We ran rev-vdW-DF2 on the reaction Ta(CH3)2(NH)* → Ta(CH3)2* + NH* on N-terminated ε-TaN(10-11) (remark: the saddle has no imaginary mode on a rigid slab) and found that its Ta-N bond length in the transition state (breaking bond) is 3.27 angstrom, its Bader charge on the adsorbate in the transition state (net) is -0.43 e and its zero-point energy correction to the forward activation energy is 0.02 eV.